DFT results

## Ti5GaAl4 (space group P4/mmm, #123)
r²SCAN results
density of states at the Fermi level: 0.75 per eV per atom

## SrCu (space group P63/mmc, #194)
r2SCAN+rVV10 results
density of states at the Fermi level: 0.50 per eV per atom

## Mn3Rh4Ga (space group I4/mmm, #139)
r²SCAN results
density of states at the Fermi level: 0.63 per eV per atom

## CaTiPt2Zn (space group I-4m2, #119)
r²SCAN results
density of states at the Fermi level: 0.78 per eV per atom

## Sc6InGa2 (space group Immm, #71)
r²SCAN results
density of states at the Fermi level: 0.68 per eV per atom

## Y8NTe3S3 (space group R-3m)
r2SCAN+rVV10 results
density of states at the Fermi level: 0.36 per eV per atom

## LaCuGa2 (space group Cmmm, #65)
r²SCAN results
density of states at the Fermi level: 0.65 per eV per atom

## Ce2Cr2Si2C (space group C2/m, #12)
r²SCAN results
density of states at the Fermi level: 0.76 per eV per atom

## SrY5Te6 (space group C2/m, #12)
r2SCAN+rVV10 results
density of states at the Fermi level: 0.47 per eV per atom

## Na3Pb2NpSe6 (space group C2/m, #12)
r2SCAN+rVV10 results
density of states at the Fermi level: 0.32 per eV per atom

## La2YPd2 (space group P4/mbm)
r²SCAN results
density of states at the Fermi level: 0.98 per eV per atom

## Y3RuBi (space group P21/m, #11)
r2SCAN+rVV10 results
density of states at the Fermi level: 0.56 per eV per atom

## AuSnSb2 (space group Cmmm, #65)
r2SCAN+rVV10 results
density of states at the Fermi level: 0.44 per eV per atom

## Er3Fe2Ge3 (space group Cmcm, #63)
r²SCAN results
density of states at the Fermi level: 0.51 per eV per atom

## Au6InGe2 (space group C2/m)
r²SCAN results
density of states at the Fermi level: 0.29 per eV per atom

## VFe4Pd5 (space group P4/mmm, #123)
r²SCAN results
density of states at the Fermi level: 0.70 per eV per atom

## Nb2RuIr5 (space group Pbam, #55)
r²SCAN results
density of states at the Fermi level: 0.48 per eV per atom

## YAu2Ga4 (space group Pnma, #62)
r²SCAN results
density of states at the Fermi level: 0.25 per eV per atom

## Dy2Ni12As7 (space group P-6, #174)
r²SCAN results
density of states at the Fermi level: 0.51 per eV per atom

## CaCuGe (space group Pnma, #62)
r²SCAN results
density of states at the Fermi level: 0.28 per eV per atom

## AuSb4 (space group P21/c, #14)
r2SCAN+rVV10 results
density of states at the Fermi level: 0.37 per eV per atom

## Y3NiPt8 (space group Cm)
r²SCAN results
density of states at the Fermi level: 0.59 per eV per atom

## Ag6AuSn (space group P-6m2)
r²SCAN results
density of states at the Fermi level: 0.25 per eV per atom

## BaMg3 (space group Fm-3m, #225)
r²SCAN results
density of states at the Fermi level: 0.62 per eV per atom

## BaNiSn3 (space group Pmn21)
r²SCAN results
density of states at the Fermi level: 0.28 per eV per atom

## Y2Pt4SnGe3 (space group P-4m2, #115)
r²SCAN results
density of states at the Fermi level: 0.63 per eV per atom

## LuTc4Ge2 (space group Cmmm, #65)
r²SCAN results
density of states at the Fermi level: 0.75 per eV per atom

## TaRu2Pd (space group P4/mmm)
r²SCAN results
density of states at the Fermi level: 0.70 per eV per atom

## YPt5Ge2 (space group Immm, #71)
r²SCAN results
density of states at the Fermi level: 0.49 per eV per atom

## Ti5SiSb3 (space group P63/mcm, #193)
r²SCAN results
density of states at the Fermi level: 0.50 per eV per atom

## Mg3Pd4As (space group R-3m, #166)
r²SCAN results
density of states at the Fermi level: 0.28 per eV per atom

## LaZn2In2 (space group I4/mmm, #139)
r²SCAN results
density of states at the Fermi level: 0.29 per eV per atom